With DFT (r2SCAN), we obtain for ZnPt3Sr2Si4 in P-4m2, #115 an unscreened intraband plasma energy of 5.01 eV, a minimum unscreened plasma energy over polarizations of 3.63 eV, an energy of the lowest plasmon mode of 15.84 eV, a quasi-static Q_LSPR (−ε1/ε2) at 633 nm of 0.63, a solar absorptance at zero transmittance of 38 % and a T_lum (film thickness 10 nm) of 38 %.

With DFT (r2SCAN), we obtain for Zr6CO2 in P-31m, #162 a Vzz(O) of -0.61 ×10²¹ V/m², an EFG asymmetry (O) of 0.00, an absolute value of the nuclear quadrupole coupling constant of oxygen of 0.378 MHz and a highest-frequency O NQR line of 0.113 MHz.

With DFT (r2SCAN), we obtain for Au8Al2Sn in C2/m a formation energy of -0.17 eV atom⁻¹.

With DFT (r2SCAN), we obtain for Na2MoO4 in Fddd a mean Bader basin volume V_Bader of Na of 9.0 Å³, a mean Bader basin volume V_Bader of Mo of 11.1 Å³ and a mean Bader basin volume V_Bader of O of 18.7 Å³.